First-principles data

Q: What does DFT-PBEsol give for tetragonal Au2PtIn in I4/mmm, No. 139?
A: The phonon-limited resistivity at 300 K is 11.8 μΩ cm.

Q: What does DFT-PBEsol give for trigonal Ta4VC2N3 in P3m1, No. 156?
A: The phonon-limited resistivity at 300 K is 22.1 μΩ cm.

Q: What does DFT-r2SCAN give for cubic Ru7Rh in Fm-3m, No. 225?
A: The phonon-limited resistivity at 300 K is 9.0 μΩ cm.

Task: estimate the DFT-PBEsol result for trigonal BaLaZn2Sb2 in P-3m1, No. 164.
Answer: phonon-limited resistivity at 300 K 87.2 μΩ cm

Task: estimate the DFT-PBEsol result for hexagonal Si2CGe in P63mc, No. 186.
Answer: phonon-limited resistivity at 300 K 46.8 μΩ cm

Q: What does DFT-r2SCAN give for InAuNiSn in P3m1 (+0.75% biaxial strain in the (11-20) plane)?
A: The phonon-limited resistivity at 300 K is 9.3 μΩ cm.

Q: What does DFT-PBEsol give for rhombohedral Ti2AlC in R-3m, No. 166?
A: The phonon-limited resistivity at 300 K is 15.5 μΩ cm.
Experiment gives Ti2AlC (P63/mmc) a resistivity of 22.7 μΩ cm (ceramic).

Q: What does DFT-PBEsol give for tetragonal Nb3Au2 in I4/mmm, No. 139?
A: The phonon-limited resistivity at 300 K is 25.5 μΩ cm.

Task: estimate the DFT-r2SCAN result for tetragonal HfTiNbC3 in I4mm, No. 107.
Answer: phonon-limited resistivity at 300 K 21.0 μΩ cm

Q: What does DFT-PBEsol give for TaWMoAs3 in R3?
A: The phonon-limited resistivity at 300 K is 19.8 μΩ cm.

Q: What does DFT-r2SCAN give for W3Ti in Pmm2?
A: The phonon-limited resistivity at 300 K is 62.9 μΩ cm.

Task: estimate the DFT-r2SCAN result for trigonal HfTi2C2N in P3m1, No. 156.
Answer: phonon-limited resistivity at 300 K 13.3 μΩ cm

Q: What does DFT-PBEsol give for hexagonal Nb4InC2S in P-6m2, No. 187?
A: The phonon-limited resistivity at 300 K is 20.6 μΩ cm.

Task: estimate the DFT-r2SCAN result for tetragonal RuPdNi2Si8 in P4/mmm, No. 123.
Answer: phonon-limited resistivity at 300 K 16.8 μΩ cm

Q: What does DFT-PBEsol give for Ba2SrCa in Cmmm?
A: The phonon-limited resistivity at 300 K is 43.9 μΩ cm.

Q: What does DFT-r2SCAN give for rhombohedral RuCuAl2 in R3m, No. 160?
A: The phonon-limited resistivity at 300 K is 23.3 μΩ cm.

Task: estimate the DFT-PBEsol result for orthorhombic LaAuAl in Imm2, No. 44 (on the lattice of LaZnAl).
Answer: phonon-limited resistivity at 300 K 43.8 μΩ cm

Task: estimate the DFT-r2SCAN result for tetragonal CaTaIr in P4/nmm, No. 129.
Answer: phonon-limited resistivity at 300 K 16.7 μΩ cm

Task: estimate the DFT-r2SCAN result for tetragonal Ni2CuTi in I4/mmm, No. 139.
Answer: phonon-limited resistivity at 300 K 10.7 μΩ cm

Q: What does DFT-r2SCAN give for tetragonal Ti2RuZn in P4/mmm, No. 123?
A: The phonon-limited resistivity at 300 K is 24.0 μΩ cm.

Task: estimate the DFT-PBEsol result for monoclinic Zr4CO3 in P2/m, No. 10 (on the lattice of Zr4CN3).
Answer: phonon-limited resistivity at 300 K 33.5 μΩ cm

Q: What does DFT-PBEsol give for TiMo3B4 in Pmm2 (on the lattice of TiNb3B4)?
A: The phonon-limited resistivity at 300 K is 25.9 μΩ cm.

Task: estimate the DFT-r2SCAN result for Zr3VIn2C2 in P3m1.
Answer: phonon-limited resistivity at 300 K 29.1 μΩ cm

Q: What does DFT-r2SCAN give for tetragonal ZrAgCd2 in P4/mmm, No. 123 (remark: doubtful)?
A: The phonon-limited resistivity at 300 K is 36.6 μΩ cm.